First-principles data

With PBEsol, we obtain for Al solute substituting for Ag at the edge dislocation with Burgers vector 1/2⟨110⟩ in cubic Ag (#225) (Burgers vector 1/2⟨110⟩, line along ⟨112⟩, glide plane (111), one defect per 9.9 Å of line) a dNN(Al) at the dislocation core of 2.67 Å, a Löwdin Q(Al), core site of -1.12 e, a separation between the most favourable binding site and the centre of the dislocation core of 5.5 Å and an excess Voronoi volume of its most stable site in the clean dislocation core of -2.0 %.